DFT results

Task: estimate the GGA-PBEsol result for MnNiS2O8 [P-3m1].
Answer: stiffness matrix element C44 27.00 GPa, max. atomic spin moment m_s 4.461 Bohr magnetons, VRH Poisson's ratio 0.338, speed of sound (longitudinal, polycrystalline) 6.422 km s⁻¹, transverse wave speed c_T in a polycrystalline solid 3.181 km s⁻¹ and Debye temperature derived from elastic moduli 472.4 K

Task: estimate the GLLB-SC result for SrBi2O6 [P-31m] (at 7.5 GPa).
Answer: calculated band gap E_g 3.36 eV
Experimentally, SrBi2O6 (P-31m) at ambient pressure has an optical gap of 2.0 eV (diffuse reflectance).

Q: What does GGA-PBEsol give for Ba2SrHf3O9 [P4/mmm] (at 6 GPa)?
A: The volume per atom is 13.8 Å3/atom.

Q: What does r²SCAN give for Al2TiO5 [Pnnm] (+1% biaxial strain in the (010) plane) (remark: doubtful)?
A: The orientationally averaged effective hole mass (harmonic average) is 3.827 m0.

Q: What does WC give for In2Se [C2/m] (+1.2% biaxial strain in the (100) plane)?
A: The DOS within ~0.2 eV of E_F is 0.155 states/eV per atom.

Task: estimate the Stillinger-Weber (force field) result for CdZn2HgSe3Te [Cm] (Cm order with 67% unlike pairs).
Answer: volume per atom 26.7 Å3/atom

Q: What does GGA-PBEsol give for Hf2InC MAX phase (-3% uniaxial strain along [1-100], other dimensions held)?
A: The DOS within ~0.2 eV of E_F is 0.250 states/eV per atom, the E(ε) − E(0) is 15.30 meV per atom and the uniaxial stress (+ tensile, − compressive) is -9.633 GPa.

Task: estimate the MACE-MPA-0 (machine-learned potential) result for MnIrZn4 [Immm] (remark: not the ground state).
Answer: E_form -0.14 eV/atom

Q: What does r²SCAN give for Au4Ag2Cd3 [C2/m] (-2.4% biaxial strain in the (010) plane)?
A: The maximum first-shell Cd–neighbour separation r_max is 3.154 Å and the relative change in the (010) interplanar spacing is 4.416 %.

Task: estimate the HSE06 result for RuIn3 [P42/mnm] (-2.4% uniaxial strain along [100]).
Answer: calculated direct gap E_g,dir 1.105 eV, E(ε) − E(0) 5.639 meV per atom and uniaxial stress (+ tensile, − compressive) -3.168 GPa

Q: What does GGA-PBEsol give for ZnTiBr6 [Fm-3m] (remark: doubtful)?
A: The orientationally averaged effective hole mass (harmonic average) is 0.981 m0.

Task: estimate the PET-MAD-S 1.6 (machine-learned potential) result for Zr5Ge3 [P63/mcm] (-1% biaxial strain in the (0001) plane).
Answer: volume per atom 19.6 Å3/atom